DFT results

Task: estimate the HISS result for carbon at the oxygen position in monoclinic HfO2 (on the O site with 3 Hf neighbours at a mean 2.08 Å, net spin 0 μB at charge +6 and 1 μB at charge +5) (remark: it has rearranged away from the named sites; one charge is never the lowest (negative U); an unsure charge correction; such values missed their lab check).
Answer: luminescence band width at 0 K for capture of an electron by the defect with charge +6 0.49 eV

Task: estimate the DFT (r2SCAN) result for nickel at the silicon position in 4H-SiC in P63mc (on the hexagonal site of Si, net spin 2 μB at charge 0 and 3 μB at charge -1) (remark: such values missed their lab check).
Answer: luminescence band width at 0 K for capture of an electron by the defect with charge 0 0.35 eV and emission linewidth at 0 K for hole capture by the -1 charge state 0.31 eV

Q: What does HISS give for platinum in an interstitial position in β-Si3N4 (net spin 0 μB at charge +2 and 1 μB at charge +1) (remark: the spin is unsure; a lower electronic state was found; such values missed their lab check)?
A: The luminescence band width at 0 K for capture of an electron by the defect with charge +2 is 0.67 eV.

Q: What does HISS give for a tin–platinum defect pair (Sn_Si–Pt_Si) in Si (net spin 1 μB at charge +1 and 0 μB at charge 0) (remark: the spin is unsure; such values missed their lab check)?
A: The luminescence band width at 0 K for capture of an electron by the defect with charge +1 is 0.13 eV and the emission linewidth at 0 K for hole capture by the 0 charge state is 0.11 eV.

Q: What does DD-r2SCAN give for a vacancy–tin defect pair (V_N–Sn_Ga) in GaN (net spin 0 μB at charge +2 and 1 μB at charge +1) (remark: such values missed their lab check)?
A: The emission linewidth at 0 K for hole capture by the +1 charge state is 0.39 eV.